DFT results

r2SCAN+rVV10 gives Ag(001) in contact with corundum-structured In2O3(11−20) a vertical distance across the interface of 1.93 angstrom.